Relaxed structures from a DFT study of interstitial Li at the Ga core of the 30° Shockley partial in GaP (F-43m)

They can include metastable forms and reference structures, such as a clean host or a free molecule. Learned potentials proposed many of the starting structures, and made any amorphous part.

The defect in the perfect supercell (Ga288LiP288, charge -1), relaxed in r2SCAN:
577
Lattice="20.0321 -18.8864 0 20.0321 18.8864 0 0 0 15.4207" pbc="T T T"
P 20.033 -16.527 0.002
Ga 22.258 -15.742 0.004
P 15.58 -13.379 0.002
P 22.257 -13.38 0.005
Ga 17.805 -12.592 0.004
Ga 24.482 -12.596 0.007
P 11.129 -10.231 0.001
P 17.804 -10.232 0.005
P 24.482 -10.234 0.007
Ga 13.354 -9.445 0.002
Ga 20.027 -9.444 0.007
Ga 26.705 -9.448 0.011
P 13.354 -7.084 0.003
P 20.028 -7.084 0.005
P 26.714 -7.086 0.007
Ga 8.904 -6.298 0.001
Ga 15.579 -6.297 0.004
Ga 22.249 -6.293 0.009
Ga 28.938 -6.29 0.007
P 8.905 -3.937 0.003
P 15.58 -3.936 0.004
P 22.255 -3.934 0.002
P 28.937 -3.933 -0.001
Ga 11.13 -3.151 0.004
Ga 4.454 -3.15 0.001
Ga 17.805 -3.148 0.004
Ga 24.477 -3.142 0.004
P 4.454 -0.789 0.003
P 11.131 -0.79 0.004
P 17.806 -0.788 0.002
P 37.84 -0.787 -0.001
Ga 0.002 -0.001 0
Ga 6.68 -0.004 0.004
Ga 13.357 -0.004 0.004
Ga 20.03 0.001 0
P 6.68 2.357 0.005
P 13.358 2.357 0.004
P 20.032 2.36 -0.001
Ga 8.906 3.141 0.005
Ga 15.584 3.145 0.001
Ga 35.613 3.147 0
P 8.908 5.503 0.007
P 15.584 5.506 0
Ga 11.133 6.29 0.003
Ga 31.16 6.295 -0.001
P 11.134 8.652 0.003
Ga 13.361 9.441 -0.001
P 13.361 11.802 -0.001
P 26.71 11.803 0
P 22.26 14.951 -0.001
Ga 18.92 -15.74 1.929
P 18.919 -13.379 1.931
P 25.598 -13.381 1.933
Ga 14.467 -12.592 1.929
Ga 21.143 -12.593 1.932
P 14.466 -10.231 1.93
P 21.143 -10.232 1.933
P 27.826 -10.234 1.931
Ga 10.016 -9.444 1.928
Ga 16.691 -9.444 1.932
Ga 23.366 -9.445 1.932
P 10.016 -7.084 1.929
P 16.691 -7.084 1.932
P 23.369 -7.084 1.931
P 30.053 -7.085 1.926
Ga 12.242 -6.298 1.931
Ga 18.915 -6.295 1.932
Ga 25.59 -6.292 1.929
Ga 32.28 -6.294 1.924
P 5.566 -3.936 1.929
P 12.243 -3.937 1.931
P 18.918 -3.935 1.931
P 25.596 -3.933 1.927
P 32.277 -3.935 1.924
Ga 7.792 -3.151 1.93
Ga 14.468 -3.15 1.931
Ga 21.141 -3.146 1.929
Ga 27.821 -3.143 1.925
Ga 34.504 -3.147 1.924
P 1.115 -0.788 1.928
P 7.793 -0.789 1.931
P 14.469 -0.79 1.931
P 21.144 -0.787 1.927
P 27.822 -0.785 1.924
P 34.501 -0.787 1.925
Ga 3.341 -0.002 1.93
Ga 10.019 -0.005 1.932
Ga 16.694 -0.001 1.93
Ga 23.367 0.003 1.925
Ga 30.048 0.002 1.923
Ga 36.727 0 1.926
P 3.34 2.359 1.931
P 10.02 2.357 1.932
P 16.695 2.359 1.929
P 23.37 2.362 1.924
P 30.048 2.361 1.924
P 36.726 2.36 1.927
Ga 5.566 3.143 1.932
Ga 12.245 3.144 1.931
Ga 18.92 3.147 1.926
Ga 25.595 3.149 1.924
Ga 32.274 3.148 1.925
P 12.246 5.505 1.93
P 18.922 5.508 1.925
P 25.596 5.509 1.924
P 32.273 5.508 1.927
Ga 7.792 6.289 1.932
Ga 14.472 6.293 1.927
Ga 21.147 6.295 1.924
Ga 27.822 6.295 1.925
P 14.472 8.654 1.926
P 21.148 8.656 1.924
P 27.823 8.656 1.926
Ga 10.019 9.441 1.928
Ga 16.698 9.442 1.924
Ga 23.373 9.442 1.925
P 16.698 11.803 1.924
P 23.373 11.803 1.926
Ga 18.924 12.59 1.924
Ga 25.598 12.589 1.927
P 18.922 14.951 1.925
Ga 21.148 15.737 1.926
Ga 28.938 -6.29 3.845
P 28.938 -3.932 3.85
Ga 24.478 -3.142 3.849
Ga 31.165 -3.144 3.849
Ga 26.707 0.004 3.849
P 13.362 11.802 3.849
P 20.033 -16.526 3.857
Ga 22.259 -15.741 3.858
P 15.58 -13.379 3.856
P 22.258 -13.38 3.859
Ga 17.805 -12.592 3.858
Ga 24.482 -12.596 3.858
P 11.129 -10.231 3.856
P 17.804 -10.231 3.859
P 24.483 -10.233 3.858
Ga 13.354 -9.444 3.857
Ga 20.028 -9.444 3.858
Ga 26.705 -9.448 3.85
P 13.354 -7.084 3.859
P 20.029 -7.084 3.859
P 26.715 -7.086 3.85
Ga 8.904 -6.298 3.857
Ga 15.579 -6.297 3.859
Ga 22.25 -6.293 3.854
P 8.905 -3.936 3.858
P 15.58 -3.936 3.859
P 22.256 -3.934 3.856
P 35.616 -3.935 3.851
Ga 11.13 -3.151 3.859
Ga 4.454 -3.15 3.856
Ga 17.805 -3.148 3.858
P 4.454 -0.788 3.857
P 11.131 -0.79 3.859
P 17.806 -0.788 3.857
P 24.482 -0.784 3.852
P 31.162 -0.785 3.851
P 37.84 -0.787 3.853
Ga 0.002 -0.001 3.855
Ga 6.68 -0.004 3.858
Ga 13.357 -0.003 3.858
Ga 20.031 0.001 3.855
Ga 33.389 0.001 3.851
P 6.68 2.358 3.859
P 13.358 2.358 3.857
P 20.033 2.36 3.854
P 26.709 2.363 3.851
P 33.387 2.361 3.853
Ga 8.906 3.141 3.858
Ga 15.584 3.145 3.856
Ga 22.257 3.149 3.852
Ga 28.935 3.149 3.851
Ga 35.613 3.147 3.855
P 8.908 5.503 3.857
P 15.584 5.507 3.854
P 22.259 5.509 3.852
P 28.935 5.509 3.853
Ga 11.134 6.29 3.856
Ga 17.81 6.294 3.853
Ga 24.484 6.295 3.852
Ga 31.16 6.295 3.854
P 11.135 8.653 3.853
P 17.811 8.655 3.851
P 24.485 8.656 3.853
Ga 13.362 9.441 3.852
Ga 20.036 9.443 3.851
Ga 26.71 9.442 3.854
P 20.035 11.803 3.852
P 26.71 11.803 3.855
Ga 15.588 12.591 3.85
Ga 22.261 12.59 3.853
P 22.26 14.951 3.854
Ga 17.81 15.739 3.852
Ga 25.568 -6.275 5.738
Ga 18.92 -15.74 5.784
P 18.919 -13.379 5.786
P 25.597 -13.382 5.785
Ga 14.467 -12.592 5.784
Ga 21.143 -12.594 5.786
P 14.467 -10.231 5.785
P 21.141 -10.232 5.787
P 27.831 -10.24 5.771
Ga 10.016 -9.444 5.783
Ga 16.692 -9.444 5.786
Ga 23.363 -9.447 5.778
P 10.016 -7.084 5.785
P 16.692 -7.084 5.787
P 23.361 -7.085 5.785
P 30.061 -7.086 5.766
Ga 12.242 -6.297 5.786
Ga 18.915 -6.295 5.786
Ga 32.287 -6.29 5.773
P 5.566 -3.936 5.784
P 12.243 -3.937 5.787
P 18.917 -3.935 5.786
P 25.595 -3.924 5.781
P 32.278 -3.933 5.776
Ga 7.792 -3.151 5.785
Ga 14.468 -3.15 5.787
Ga 21.14 -3.145 5.782
Ga 27.822 -3.138 5.77
Ga 34.506 -3.146 5.778
P 1.115 -0.788 5.783
P 7.793 -0.789 5.786
P 14.469 -0.789 5.786
P 21.144 -0.786 5.782
P 27.822 -0.782 5.777
P 34.502 -0.786 5.779
Ga 3.341 -0.003 5.785
Ga 10.019 -0.005 5.786
Ga 16.694 -0.001 5.785
Ga 23.367 0.003 5.779
Ga 30.049 0.003 5.777
Ga 36.728 0 5.781
P 3.34 2.359 5.786
P 10.02 2.357 5.785
P 16.695 2.359 5.783
P 23.37 2.362 5.779
P 30.048 2.362 5.779
P 36.726 2.361 5.782
Ga 5.566 3.141 5.786
Ga 12.247 3.142 5.785
Ga 18.92 3.147 5.782
Ga 25.596 3.149 5.779
Ga 32.274 3.148 5.78
P 12.248 5.504 5.782
P 18.921 5.508 5.78
P 25.596 5.509 5.779
P 32.274 5.508 5.782
Ga 7.791 6.282 5.781
Ga 14.474 6.292 5.782
Ga 21.147 6.295 5.779
Ga 27.822 6.295 5.78
P 14.475 8.654 5.778
P 21.147 8.656 5.779
P 27.823 8.656 5.782
Ga 10.023 9.439 5.777
Ga 16.701 9.442 5.779
Ga 23.373 9.442 5.78
P 16.699 11.803 5.777
P 23.373 11.803 5.781
Ga 18.925 12.591 5.779
Ga 25.598 12.589 5.782
P 18.922 14.951 5.78
Ga 21.148 15.737 5.782
P 20.032 -16.527 7.712
Ga 22.258 -15.743 7.713
P 15.58 -13.378 7.712
P 22.256 -13.381 7.715
Ga 17.806 -12.592 7.713
Ga 24.48 -12.603 7.71
P 11.129 -10.231 7.711
P 17.805 -10.231 7.715
P 24.468 -10.239 7.713
Ga 26.686 -9.481 7.67
Ga 13.354 -9.445 7.713
Ga 20.028 -9.444 7.714
P 13.354 -7.084 7.714
P 20.027 -7.083 7.714
P 26.694 -7.071 7.684
Ga 8.904 -6.297 7.712
Ga 15.579 -6.297 7.714
Ga 22.245 -6.29 7.709
Ga 28.963 -6.26 7.665
P 8.905 -3.936 7.713
P 15.58 -3.936 7.714
P 22.253 -3.933 7.711
P 28.938 -3.916 7.704
P 35.616 -3.934 7.706
Ga 4.454 -3.15 7.711
Ga 11.13 -3.151 7.714
Ga 17.805 -3.148 7.713
Ga 24.473 -3.139 7.705
Ga 31.171 -3.14 7.701
P 4.454 -0.789 7.713
P 11.131 -0.79 7.714
P 17.806 -0.788 7.712
P 24.482 -0.782 7.707
P 31.163 -0.783 7.705
P 37.84 -0.787 7.709
Ga 0.002 -0.002 7.71
Ga 6.68 -0.005 7.714
Ga 13.357 -0.004 7.714
Ga 20.03 0.001 7.71
Ga 26.707 0.003 7.705
Ga 33.39 0.002 7.706
P 6.68 2.358 7.714
P 13.358 2.358 7.713
P 20.032 2.36 7.709
P 26.709 2.362 7.706
P 33.387 2.362 7.708
Ga 8.907 3.136 7.713
Ga 15.584 3.145 7.711
Ga 22.257 3.149 7.707
Ga 28.935 3.148 7.707
Ga 35.614 3.148 7.71
P 8.911 5.502 7.707
P 15.585 5.506 7.71
P 22.259 5.509 7.707
P 28.935 5.508 7.708
Ga 11.14 6.282 7.711
Ga 17.811 6.294 7.708
Ga 24.484 6.295 7.707
Ga 31.161 6.295 7.709
P 11.145 8.647 7.698
P 17.811 8.655 7.707
P 24.485 8.656 7.708
Ga 13.372 9.438 7.707
Ga 20.036 9.442 7.707
Ga 26.71 9.442 7.709
P 13.365 11.8 7.7
P 20.035 11.803 7.707
P 26.71 11.803 7.71
Ga 15.593 12.592 7.705
Ga 22.261 12.59 7.708
P 22.26 14.951 7.71
Ga 17.811 15.739 7.707
Ga 18.92 -15.74 9.64
P 18.919 -13.379 9.641
P 25.59 -13.384 9.643
Ga 14.467 -12.592 9.639
Ga 21.143 -12.594 9.643
P 27.825 -10.267 9.642
P 14.467 -10.231 9.64
P 21.141 -10.232 9.643
Ga 10.016 -9.445 9.638
Ga 16.692 -9.444 9.642
Ga 23.362 -9.447 9.643
Li 27.825 -7.871 9.639
P 10.017 -7.084 9.64
P 16.692 -7.084 9.643
P 23.351 -7.086 9.642
P 30.084 -7.072 9.636
Ga 12.242 -6.298 9.641
Ga 18.915 -6.295 9.642
Ga 25.544 -6.26 9.639
Ga 32.333 -6.277 9.634
P 5.566 -3.936 9.639
P 12.243 -3.937 9.642
P 18.917 -3.935 9.641
P 25.592 -3.916 9.637
P 32.277 -3.926 9.634
Ga 7.792 -3.151 9.64
Ga 14.468 -3.15 9.642
Ga 21.14 -3.145 9.639
Ga 27.822 -3.14 9.635
Ga 34.51 -3.144 9.634
P 1.114 -0.788 9.639
P 7.792 -0.789 9.642
P 14.469 -0.789 9.641
P 21.143 -0.786 9.638
P 27.822 -0.784 9.634
P 34.502 -0.785 9.635
Ga 3.34 -0.004 9.64
Ga 10.019 -0.005 9.642
Ga 16.694 -0.002 9.64
Ga 23.367 0.003 9.636
Ga 30.049 0.002 9.634
Ga 36.729 0 9.636
P 3.338 2.358 9.642
P 10.02 2.357 9.642
P 16.695 2.359 9.639
P 23.37 2.362 9.635
P 30.048 2.361 9.634
P 36.726 2.361 9.638
Ga 5.565 3.136 9.642
Ga 12.247 3.14 9.641
Ga 18.92 3.147 9.637
Ga 25.595 3.149 9.634
Ga 32.274 3.148 9.636
P 12.249 5.503 9.64
P 18.921 5.507 9.636
P 25.596 5.508 9.634
P 32.274 5.508 9.637
Ga 7.793 6.234 9.643
Ga 14.476 6.29 9.638
Ga 21.147 6.295 9.635
Ga 27.822 6.295 9.635
P 14.475 8.652 9.636
P 21.147 8.656 9.635
P 27.823 8.655 9.636
Ga 10.071 9.404 9.639
Ga 16.702 9.442 9.635
Ga 23.373 9.442 9.635
P 16.698 11.803 9.634
P 23.373 11.803 9.636
Ga 18.925 12.59 9.634
Ga 25.598 12.589 9.637
P 18.922 14.951 9.635
Ga 21.148 15.737 9.637
P 20.032 -16.527 11.568
Ga 22.258 -15.744 11.57
P 15.58 -13.378 11.567
P 22.255 -13.382 11.571
Ga 17.805 -12.592 11.569
Ga 24.48 -12.604 11.576
P 11.129 -10.231 11.566
P 17.805 -10.231 11.57
P 24.466 -10.239 11.574
Ga 26.684 -9.482 11.613
Ga 13.354 -9.445 11.568
Ga 20.028 -9.444 11.572
P 13.354 -7.084 11.569
P 20.026 -7.084 11.571
P 26.693 -7.072 11.595
Ga 8.904 -6.298 11.567
Ga 15.579 -6.297 11.57
Ga 22.245 -6.29 11.573
Ga 28.962 -6.261 11.608
P 8.905 -3.937 11.568
P 15.58 -3.936 11.57
P 22.253 -3.933 11.568
P 28.937 -3.917 11.565
P 35.616 -3.935 11.562
Ga 4.454 -3.15 11.566
Ga 11.13 -3.151 11.569
Ga 17.804 -3.148 11.569
Ga 24.473 -3.139 11.569
Ga 31.17 -3.14 11.566
P 4.453 -0.789 11.568
P 11.131 -0.79 11.57
P 17.806 -0.788 11.568
P 24.482 -0.783 11.564
P 31.163 -0.783 11.562
P 37.84 -0.787 11.564
Ga 0.002 -0.002 11.566
Ga 6.679 -0.005 11.569
Ga 13.357 -0.004 11.569
Ga 20.03 0 11.566
Ga 26.707 0.003 11.563
Ga 33.39 0.002 11.563
P 6.679 2.357 11.571
P 13.358 2.357 11.569
P 20.032 2.36 11.564
P 26.709 2.361 11.562
P 33.387 2.361 11.564
Ga 8.907 3.135 11.571
Ga 15.584 3.144 11.567
Ga 22.257 3.148 11.563
Ga 28.935 3.148 11.562
Ga 35.613 3.147 11.565
P 8.911 5.501 11.577
P 15.584 5.506 11.566
P 22.259 5.508 11.562
P 28.935 5.508 11.563
Ga 11.14 6.281 11.569
Ga 17.81 6.294 11.564
Ga 24.484 6.295 11.562
Ga 31.16 6.295 11.565
P 11.144 8.646 11.579
P 17.81 8.655 11.563
P 24.485 8.656 11.563
Ga 13.371 9.438 11.566
Ga 20.036 9.442 11.562
Ga 26.71 9.442 11.564
P 13.364 11.8 11.569
P 20.035 11.803 11.562
P 26.711 11.803 11.565
Ga 15.593 12.592 11.563
Ga 22.261 12.59 11.563
P 22.26 14.951 11.565
Ga 17.811 15.738 11.563
Ga 18.919 -15.74 13.495
P 18.918 -13.379 13.497
P 25.597 -13.383 13.501
Ga 14.467 -12.592 13.494
Ga 21.143 -12.594 13.5
P 14.467 -10.231 13.496
P 21.14 -10.232 13.5
P 27.83 -10.241 13.512
Ga 10.016 -9.445 13.493
Ga 16.691 -9.444 13.497
Ga 23.361 -9.447 13.507
P 10.016 -7.084 13.495
P 16.691 -7.084 13.498
P 23.36 -7.086 13.498
P 30.06 -7.088 13.507
Ga 12.242 -6.298 13.496
Ga 18.914 -6.295 13.499
Ga 25.567 -6.277 13.541
Ga 32.286 -6.291 13.496
P 5.566 -3.936 13.494
P 12.243 -3.937 13.497
P 18.917 -3.935 13.497
P 25.595 -3.926 13.493
P 32.278 -3.933 13.492
Ga 7.792 -3.151 13.496
Ga 14.468 -3.15 13.497
Ga 21.14 -3.146 13.497
Ga 27.822 -3.14 13.499
Ga 34.506 -3.146 13.491
P 1.115 -0.788 13.494
P 7.792 -0.79 13.497
P 14.469 -0.789 13.497
P 21.143 -0.787 13.493
P 27.821 -0.783 13.49
P 34.501 -0.787 13.49
Ga 3.34 -0.003 13.496
Ga 10.019 -0.006 13.497
Ga 16.694 -0.002 13.495
Ga 23.367 0.003 13.492
Ga 30.049 0.002 13.491
Ga 36.728 0 13.492
P 3.34 2.358 13.497
P 10.02 2.356 13.499
P 16.695 2.359 13.494
P 23.37 2.362 13.49
P 30.048 2.361 13.49
P 36.726 2.36 13.493
Ga 5.566 3.141 13.499
Ga 12.246 3.141 13.497
Ga 18.92 3.147 13.492
Ga 25.596 3.148 13.489
Ga 32.274 3.148 13.491
P 12.248 5.503 13.498
P 18.921 5.507 13.491
P 25.597 5.508 13.49
P 32.273 5.508 13.492
Ga 7.79 6.281 13.504
Ga 14.474 6.291 13.494
Ga 21.146 6.295 13.49
Ga 27.822 6.295 13.491
P 14.475 8.653 13.494
P 21.147 8.656 13.49
P 27.823 8.655 13.492
Ga 10.022 9.438 13.499
Ga 16.701 9.441 13.491
Ga 23.373 9.442 13.49
P 16.698 11.802 13.491
P 23.373 11.803 13.491
Ga 18.924 12.59 13.49
Ga 25.598 12.589 13.492
P 18.922 14.951 13.491
Ga 21.148 15.737 13.492
P 35.616 -3.935 15.418
Ga 31.164 -3.145 15.419
P 24.482 -0.784 15.419
P 31.162 -0.786 15.417
Ga 26.707 0.003 15.419
Ga 33.389 0.001 15.418
P 26.709 2.362 15.417
P 33.387 2.361 15.419
Ga 22.257 3.149 15.418
Ga 28.935 3.148 15.418
P 22.259 5.509 15.417
P 28.935 5.508 15.418
Ga 17.81 6.294 15.419
Ga 24.484 6.295 15.417
P 17.81 8.655 15.418
P 24.485 8.656 15.418
Ga 20.036 9.442 15.417
Ga 26.71 9.442 15.419
P 20.035 11.803 15.418
Ga 15.587 12.591 15.418
Ga 22.261 12.59 15.419
Ga 17.81 15.738 15.418
